SrScIr₄ in F-43m, neutral antisite Ir on the Sc sublattice, relative to the pure elements, supercell of 24 atoms
functional: SevenNet-0 (machine-learned potential)
E_form: 3.5 eV

AlB2-type YB₂, neutral vacant Y site, 24-atom host supercell
functional: GGA-PBE
mean outward relaxation of the nearest neighbours around the defect: -0.001 angstrom
largest host-atom relaxation distance: 0.037 angstrom

TiVGe₂Si₂ in F222, neutral antisite Ge on the Ti sublattice, 36-atom host supercell
functional: r2SCAN+rVV10+SOC
electronic DOS in a window of about ±0.4 eV centered on the Fermi energy: 0.397 states/eV per atom

TaW₂ in Fmmm, (001) slab, 20.3 Å thick
functional: GGA-PBE
electronic DOS in a window of about ±0.2 eV centered on the Fermi energy: 0.563 states/eV per atom

SrGa₂Al₂ in Imm2, (010) slab, 6.7 Å thick
functional: GGA-PBE
electronic DOS in a window of about ±0.2 eV centered on the Fermi energy: 0.517 states/eV per atom

TlYS₂ in R-3m
functional: r²SCAN
unit-cell parameter a: 4.018 angstrom
c: 22.49 angstrom
lab value: a = 4.04, c = 22.47 Å (alpha-NaFeO2 type)

BiSbSe₂Br₂ in P2₁/m, S on the Se site (next to 3 Sb), substitution level 1/8
functional: LDA
remark: doubtful: it includes the strain energy of another functional's geometry
substitution energy: -0.2 eV

YBi₂SbS₆ in Cm
functional: PBE+D3(BJ)
mean interlayer spacing ⟨d⟩: 9.065 angstrom

InAlPAs in Pmn2₁
functional: SevenNet-0 (machine-learned potential)
bulk modulus B0: 63 GPa

Ag6BiSbSe6 in R3
functional: LAK
remark: doubtful: it includes the strain energy of another functional's geometry
energy of mixing ΔE_mix (reference states: Ag₃SbSe₃ and Ag₃BiSe₃, both in space group R3c): 3.867 meV atom⁻¹

CaBe₂Ge₂ in P4/nmm, (100) slab, 8.1 Å thick
functional: PBE+D3(BJ)
remark: doubtful: the k-mesh, or the interpolation on it, may be too coarse
electronic DOS in a window of about ±0.2 eV centered on the Fermi energy: 0.290 states/eV per atom

L10 FePd, (110) slab, 9.4 Å thick
functional: GGA-PBE
magnetic moment per atom: 1.7 μB/atom

Cd₂ZnSeSTe in Pmm2
functional: GGA-PBE
unit-cell parameter a: 4.284 angstrom
cell parameter along the b axis: 4.333 angstrom
c: 18.33 angstrom

SnGeSi in C2/m, (100) slab, hydrogen-terminated film, 12.4 Å thick
functional: GGA-PBE
remark: doubtful: it includes the strain energy of another functional's geometry
surface energy referenced to the bulk and molecular H₂: 0.317 J/m2

GeTiO₄ in P-42₁m, Nb on the Ti site, substitution level 1/4
functional: AM05
remark: doubtful: the moment doesn't fit the electron count, so bands are partly filled on this k-mesh
total magnetization of the cell: 0.776 μB
largest atomic spin magnetic moment: 0.355 μB

In₄Al₄As₇Sb in Pm, Se on the As site (site 6 of 7), substitution level 1/14
functional: GGA-PBE
remark: doubtful
substitution energy: 0.1 eV

Mg₆Se₂STe₃ in P-62m
functional: HSE06+D3(BJ)
remark: doubtful: it includes the strain energy of another functional's geometry
energy of mixing ΔE_mix (reference states: Mg₂STe and Mg₂SeTe, both in space group P-6m2): -0.305 meV atom⁻¹

BiSbTe3 in C2/m, sheet, 1 layer
functional: vdW-DF-cx
calculated bandgap: 0.8 eV

CoTaNbO₆ in Cm
functional: GGA-PBEsol
remark: doubtful: the cell and its end members may not have kept one structure
energy of mixing ΔE_mix (reference states: CoTa₂O₆ and CoNb₂O₆, both in space group C2/m): -0.773 meV atom⁻¹

CaPbHfTiO₆ in I-4
functional: RPBE
remark: doubtful: it includes the strain energy of another functional's geometry
energy of mixing ΔE_mix (reference states: CaPbTi₂O₆ and CaPbHf₂O₆, both in space group I-42m): 6.290 meV atom⁻¹

InAlPSb in R3m, (11-20) slab, 8.6 Å thick
functional: GGA-PBE
electron affinity χ: 4.0 eV

CoNiB2 in C2/m, Mn substituting for Ni, 1 in 6
functional: GGA-PBEsol
substitution energy: -0.6 eV

FePt in R-3m, (11-20) slab, 9.4 Å thick
functional: GGA-PBEsol
electronic DOS in a window of about ±0.2 eV centered on the Fermi energy: 0.885 states/eV per atom
spin polarization near the Fermi level: -52.94 %
largest atomic spin magnetic moment: 3.048 μB

Mo2Se3Te in P3m1, Bi substituting for Mo (next to 6 Se), 1 in 8
functional: GGA-PBE
remark: doubtful: the moment doesn't fit the electron count, so bands are partly filled on this k-mesh
total magnetization of the cell: 0.636 μB
largest atomic spin magnetic moment: 0.208 μB